DFT results

[ωB97M-V//ωB97X-D3(BJ)] gas-phase dissociation EtCp⁻ → C5H4⁻ (SMILES [C]1C=CC=C1) + C2H5, parent molecule: ethylcyclopentadienyl radical (remark: not checked against measurements): energy change on dissociation at 0 K = 4.41 eV
[r2SCAN+rVV10] clean Mo(110) surface, reaction Mo(cht)(CO)3 → Mo(cht)(CO)2* + CO* (Mo(cht)(CO)3 = tricarbonyl(cycloheptatriene)molybdenum) at a full inhibitor layer of butanal (bound by butanal → C4H7O* + ½ H2; 5.9 per nm²), simulation cell cross-section 1.54 nm² (remark: not checked against measurements; from a constrained structure, not a true saddle): ETS − E(separated reactants) = 4.19 eV, activation barrier relative to the adsorbed state = 4.78 eV, TS energy on the inhibited surface relative to that on the uninhibited surface, each at its best site = 9.79 eV